Q: What does r2SCAN+rVV10 give for a surface O atom (bonded to 2 Ir, and to Ru of the adsorbate; 0.4 Å above the adsorbate-free surface's top heavy atom) beside the adsorbed product of the step RuCp2 → Ru(C5H5)* + C5H5* on p(2×2)-O/Ir(111) (0.25 ML, fcc hollow) (surface coverage 0.98 nm⁻²) (remark: the product may have lower forms)?
A: The d_min(O–Ir) is 2.07 Å, the O-Ir bond length (max) is 2.10 Å and the distance from surface O to the bonded Ru atom of the adsorbate is 1.98 Å.